First-principles data

Mg3La, (0001) film, about 8 Å thick, with Cd for the outermost La | r²SCAN (remark: doubtful) | electronic DOS in a window of about ±0.2 eV centered on the Fermi energy: 0.560 states/eV per atom